CaCoTeO5 in C2/c
functional: r²SCAN+U
maximum spin moment within an atomic sphere: 2.47 μB

RbIrCl6 in R-3m
functional: r²SCAN+rVV10
maximum spin moment within an atomic sphere: 0.83 μB

PdV2Te6 in C2/m
functional: r²SCAN+rVV10
maximum spin moment within an atomic sphere: 1.76 μB

V5Au in Cmmm
functional: r2SCAN
maximum spin moment within an atomic sphere: 1.31 μB

Sc2MnIr3 in P63/mmc
functional: r2SCAN
maximum spin moment within an atomic sphere: 3.21 μB
E(best non-AM order) − E(best AM order): -80 meV per magnetic atom

MnFeAl in P4/nmm
functional: r2SCAN
maximum spin moment within an atomic sphere: 3.55 μB

Ba2MnTe3 in Pnma
functional: r²SCAN+rVV10
maximum spin moment within an atomic sphere: 4.30 μB
E(best non-AM order) − E(best AM order): -29 meV per magnetic atom

Cs2LaGdO4 in P-3m1
functional: r2SCAN
maximum spin moment within an atomic sphere: 6.89 μB

Y5Fe2Bi in I4/mcm
functional: r2SCAN
maximum spin moment within an atomic sphere: 2.66 μB
E(best non-AM order) − E(best AM order): -104 meV per magnetic atom

Sr2Co2As2N in C2/m
functional: r2SCAN
maximum spin moment within an atomic sphere: 1.50 μB

CaMnNb2N4 in Cmcm
functional: r2SCAN
maximum spin moment within an atomic sphere: 2.53 μB

EuAu3In3 in Pmmn
functional: r2SCAN
maximum spin moment within an atomic sphere: 6.86 μB

FeTa2O6 in P42/mnm
functional: r²SCAN+U
maximum spin moment within an atomic sphere: 3.49 μB
E(best non-AM order) − E(best AM order): -4.1 meV per magnetic atom
expt.: ordered moment = 4.08 μB (for Fe)

Li3Rh2NpS6 in C2/m
functional: r2SCAN
maximum spin moment within an atomic sphere: 3.31 μB

AgMnScCl6 in P-31c
functional: r²SCAN+U
maximum spin moment within an atomic sphere: 4.49 μB

YFeIrGe2 in I-4m2
functional: r2SCAN
maximum spin moment within an atomic sphere: 2.48 μB

YMoO3 in Pnma
functional: r²SCAN+U
maximum spin moment within an atomic sphere: 1.67 μB
average spin splitting within 1 eV below the valence band maximum: 0.019 eV
average spin splitting in the lowest 1 eV of unoccupied states: 0.019 eV
E(best non-AM order) − E(best AM order): 3.8 meV per magnetic atom

Ba2UZrO6 in C2/m
functional: r²SCAN+U
maximum spin moment within an atomic sphere: 1.65 μB

V3NiRh4 in Pmma
functional: r2SCAN
maximum spin moment within an atomic sphere: 1.14 μB

ScRu2Si2 in Pbcm
functional: r2SCAN
maximum spin moment within an atomic sphere: 0.66 μB

Mg3Rh5 in Cmmm
functional: r2SCAN
maximum spin moment within an atomic sphere: 0.57 μB

C5H6CoO4 in P2/c
functional: r²SCAN+rVV10
maximum spin moment within an atomic sphere: 2.45 μB
E(best non-AM order) − E(best AM order): -1.6 meV per magnetic atom

Eu2Os3B5 in C2
functional: r2SCAN
maximum spin moment within an atomic sphere: 6.61 μB
E(best non-AM order) − E(best AM order): -22 meV per magnetic atom

MgCo3In2 in P4/mmm
functional: r2SCAN
maximum spin moment within an atomic sphere: 1.54 μB